DFT results

Formula; Symmetry; Case; Functional; Remark; Result
Y3Rh2ZnAu2; Ama2; applied [100]–[001] shear of +4.5%; PBEsol; -; "electronic DOS in a window of about ±0.4 eV centered on the Fermi energy 0.605 states/eV per atom; ΔE vs. the undeformed cell 5.811 meV/atom; shear component of the stress tensor 2.078 GPa"
Ag3TeSe4; Imma; -; r2SCAN; -; "electronic DOS in a window of about ±0.4 eV centered on the Fermi energy 0.442 states/eV per atom; configurational energy relative to the ordered C2/m structure containing 42% unlike pairs -10.68 meV/atom"
CoSnF6; I4/m; spins ferromagnetic; r2SCAN; doubtful: the run may have ended in a false, metastable or unconverged electronic or spin state; "electronic DOS in a window of about ±0.4 eV centered on the Fermi energy 0.368 states/eV per atom; spin polarisation of the electronic states near the Fermi level -100 %"
triclinic copper(II) tungstate; -; -; vdW-DF3-opt2; -; electronic DOS in a window of about ±0.4 eV centered on the Fermi energy 0.370 states/eV per atom
HfFe2Pd9; P4/mmm; biaxially strained by +2% in the (110) plane; PBEsol; -; "electronic DOS in a window of about ±0.4 eV centered on the Fermi energy 0.847 states/eV per atom; spin polarisation of the electronic states near the Fermi level -35.33 %; highest spin magnetic moment among all atomic sites 3.415 μ_B; ΔE vs. the undeformed cell 12.04 meV/atom; mean in-plane stress (negative in compression) 6.532 GPa"
CsMnOsO6; P-31m; -; BEEF-vdW; -; "electronic DOS in a window of about ±0.4 eV centered on the Fermi energy 0.406 states/eV per atom; spin polarisation of the electronic states near the Fermi level 23.97 %; highest spin magnetic moment among all atomic sites 1.859 μ_B"
Pd2Cu7Sn3; P3m1; -; PBEsol; -; electronic DOS in a window of about ±0.4 eV centered on the Fermi energy 0.269 states/eV per atom
barium chromate(V) (Ba3Cr2O8); R-3m; -; LDA; -; "electronic DOS in a window of about ±0.4 eV centered on the Fermi energy 0.405 states/eV per atom; spin polarisation of the electronic states near the Fermi level 92.21 %; highest spin magnetic moment among all atomic sites 0.837 μ_B"